formula  symmetry  system  theory  remark  result
NiIr2Si2  P-3m1, No. 164  -  LDA  -  density of states within about 0.2 eV of the Fermi level 0.540 states/eV per atom
HfV2TiN2  Pm, No. 6  -  PBEsol  doubtful: the cell's symmetry or starting geometry may have kept it from a lower structure  energy of formation -1.20 eV/atom
Sr2SnO4  P42/ncm  -0.5% uniaxial strain along [001]  HSE06  -  mean transverse strain 0.178 %
CuPbF6  R-3, No. 148  -  N12  -  net moment 0.12 μB/atom
C14H8Se2  P21/c  -  mBEEF  -  computed smallest direct gap 2.619 eV
MoGeO2  P3m1, No. 156  -  rev-vdW-DF2  -  energy of formation -1.36 eV/atom
C10H14O4Pt  P-1, No. 2  -  HSE12  -  computed band gap 4.02 eV
Mg2Cd2S3Se  R3m, No. 160  -  PET-OMat-S (machine-learned potential)  -  shear modulus (Hill average) 17.49 GPa; Young's modulus (Hill average) 47.09 GPa; elastic constant C11 79.53 GPa; elastic constant C12 39.34 GPa; elastic constant C13 34.13 GPa; elastic constant C33 84.80 GPa
Al2B2NAs3  Amm2  -  AM05  -  density of states within about 0.2 eV of the Fermi level 0.136 states/eV per atom
FeCuBi2O6  R3, No. 146  -  HSE06  not the ground state; doubtful  computed band gap 0.34 eV
In4O3  I4/mmm, No. 139  -  WC  -  density of states within about 0.2 eV of the Fermi level 0.327 states/eV per atom
ThBi  Pm-3m  -  r2SCAN+SOC  -  energy of formation -0.62 eV/atom
Hf4MnGa  P4/mcc  -  SevenNet-0 (machine-learned potential)  -  bulk modulus 116 GPa
B2 TiRu  Pm-3m, No. 221  -  r²SCAN  doubtful  shear modulus (Hill average) 118.8 GPa; Young's modulus (Hill average) 304.1 GPa; elastic constant C11 455.3 GPa; Poisson's ratio (Hill average) 0.280; longitudinal speed of sound in a polycrystal 6.746 km/s; transverse speed of sound in a polycrystal 3.729 km/s
La2Co  R-3m  -  LDA  doubtful: it includes the strain energy of another functional's geometry  energy of formation -0.10 eV/atom
ferroelectric thiourea (CH4N2S)  -  at 1 GPa  r2SCAN+D3(BJ)  -  volume 9.8 Å³/atom
CuTi4Al5  P4/mmm  -  PET-MAD-S 1.6 (machine-learned potential)  without LO-TO splitting  top optical phonon 327 cm-1
VPt4Ni3Si4  Pm, No. 6  -  PBEsol  -  energy of formation -0.64 eV/atom
TaW4Cr4  I4/mmm, No. 139  -1% biaxial strain in the (001) plane  r2SCAN+SOC  -  computed band gap 0.00 eV
LuSiO  R-3m, No. 166  +1.12% shear strain between [11-20] and [1-100]  r2SCAN-L  -  computed smallest direct gap 1.226 eV
AlGaS3  Pmm2, No. 25  -  HSE06  -  density 2.885 g/cm³; mean distance to the nearest neighbour 2.233 Å; lattice constant a 3.679 Å; lattice constant b 11.18 Å; lattice constant c 5.397 Å; mean distance from the S site to its first shell of neighbours 2.280 Å
AgBi2F8  C2/m, No. 12  -  PBEsol  -  density of states within about 0.4 eV of the Fermi level 0.345 states/eV per atom
CuZnO2  I41/amd, No. 141  -  r2SCAN+D4  doubtful: it includes the strain energy of another functional's geometry  energy of formation -1.12 eV/atom
Ba2FeTaO6  Fm-3m, No. 225  spins parallel  HSE06  -  net moment 0.50 μB/atom
Sc4In3N7  I4/mmm  +1% biaxial strain in the (001) plane  PET-MAD-S 1.6 (machine-learned potential)  -  energy relative to the unstrained cell 2.452 meV/atom; mean in-plane stress, positive in tension 3.226 GPa
TiMo2TaSi4  Pmm2, No. 25  -1.2% biaxial strain in the (100) plane  PBEsol  -  mean in-plane stress, positive in tension -3.559 GPa
CoNi3Au3In3  P3m1  -  SevenNet-l3i5 (machine-learned potential)  -  shear modulus (Hill average) 25.25 GPa; Young's modulus (Hill average) 70.17 GPa; elastic constant C11 135.9 GPa; elastic constant C12 99.04 GPa; elastic constant C13 71.11 GPa; elastic constant C33 200.7 GPa
ScSeF  P63mc, No. 186  -  PBEsol  -  energy of formation -2.56 eV/atom
Ta2Nb2CN3  Cm  -2% uniaxial strain along [100]  LAK  -  density of states within about 0.2 eV of the Fermi level 0.308 states/eV per atom
CsUF6  R-3, No. 148  -  HSE06  -  computed band gap 4.39 eV
BeCdGeO4  I-4  -  G0W0+BSE  -  refractive index at 589 nm with excitons 1.865
FePt3Ni2  P-1  P-1 order  EAM (force field)  -  volume 12.7 Å³/atom